Q: What does PBEsol give for a (010)-oriented Sn<sub>2</sub>CuAu surface (space group Imm2, no. 44) (15.7 Å film)?
A: The mean nearest-neighbour distance is 2.631 Å, the vertical distance between the film's topmost and bottommost nuclei is 15.46 Å and the minimum distance between any two atoms is 2.458 Å.

Task: estimate the PBE result for an isolated sheet of Ga<sub>8</sub>Se<sub>5</sub>S<sub>3</sub>.
Answer: mean nearest-neighbour distance 2.428 Å, thickness d from the bottommost to the topmost atom 4.939 Å, a-axis length 3.757 Å, cell length b 12.99 Å and mean Ga–neighbor distance (4 nearest neighbors) 2.459 Å

Q: What does PBE give for the (11-20) surface of BaCd2CTe (space group P3m1) (6.6 Å film)?
A: The mean nearest-neighbour distance is 2.466 Å, the vertical distance between the film's topmost and bottommost nuclei is 5.654 Å and the minimum distance between any two atoms is 2.158 Å.

Q: What does PBE give for a (100)-oriented BiAlW surface (space group I4mm, no. 107) (8.8 Å film)?
A: The mean nearest-neighbour distance is 2.712 Å, the vertical distance between the film's topmost and bottommost nuclei is 7.470 Å and the minimum distance between any two atoms is 2.553 Å.

Task: estimate the PBE result for a (010)-oriented WTa surface (space group Cmmm, no. 65) (6.9 Å film).
Answer: mean nearest-neighbour distance 2.761 Å, vertical distance between the film's topmost and bottommost nuclei 4.667 Å and minimum distance between any two atoms 2.723 Å

Q: What does PBEsol give for a (110)-oriented HgTe surface (space group F-43m, no. 216) (6.9 Å film)?
A: The mean nearest-neighbour distance is 2.773 Å, the vertical distance between the film's topmost and bottommost nuclei is 4.980 Å and the minimum distance between any two atoms is 2.764 Å.

Task: estimate the r²SCAN result for the (11-20) surface of CuPt-ordered In2PAs (space group R3m) (6.3 Å film).
Answer: mean nearest-neighbour distance 2.561 Å, vertical distance between the film's topmost and bottommost nuclei 4.832 Å and minimum distance between any two atoms 2.516 Å

Task: estimate the PBEsol result for a (11-20)-oriented ZrHfSe<sub>4</sub> surface (space group R-3m, no. 166) (9.9 Å film).
Answer: mean nearest-neighbour distance 2.615 Å, vertical distance between the film's topmost and bottommost nuclei 9.128 Å and minimum distance between any two atoms 2.600 Å

Q: What does PBEsol give for a (010)-oriented SiO<sub>2</sub> surface (space group Pna2<sub>1</sub>, no. 33) (7.1 Å film)?
A: The mean nearest-neighbour distance is 1.585 Å, the vertical distance between the film's topmost and bottommost nuclei is 5.873 Å and the minimum distance between any two atoms is 1.521 Å.

Task: estimate the PBE result for a (10-10)-oriented FePt surface (space group R-3m, no. 166) (6.3 Å film).
Answer: mean nearest-neighbour distance 2.563 Å, vertical distance between the film's topmost and bottommost nuclei 5.417 Å and minimum distance between any two atoms 2.474 Å

Q: What does PBEsol give for a (100)-oriented Sn<sub>2</sub>SeTe surface (space group C2/m, no. 12) (14.2 Å film)?
A: The mean nearest-neighbour distance is 2.899 Å, the vertical distance between the film's topmost and bottommost nuclei is 13.27 Å and the minimum distance between any two atoms is 2.783 Å.

Q: What does PBE give for the (001) surface of SnGeO4 (space group P21/c) (7.7 Å film)?
A: The mean nearest-neighbour distance is 1.867 Å, the vertical distance between the film's topmost and bottommost nuclei is 7.110 Å and the minimum distance between any two atoms is 1.767 Å.